First-principles data

## γ'-MoC (space group P63/mmc)
DFT-LDA results
elastic stiffness coefficient c33: 514 GPa
elastic stiffness coefficient c44: 202 GPa
elastic stiffness coefficient c66: 184 GPa

## tetragonal LiLuF4
r2SCAN+D4 results
elastic stiffness coefficient c33: 185 GPa
elastic stiffness coefficient c44: 43.2 GPa
elastic stiffness coefficient c66: 22.3 GPa

## LiCrGe2O6 (space group P2_1/c)
BLYP results
elastic stiffness coefficient c33: 137 GPa
elastic stiffness coefficient c44: 55.8 GPa
elastic stiffness coefficient c66: 62.9 GPa

## kosmochlor (NaCrSi2O6)
r2SCANh results
elastic stiffness coefficient c33: 313 GPa
elastic stiffness coefficient c44: 77.6 GPa
elastic stiffness coefficient c66: 106 GPa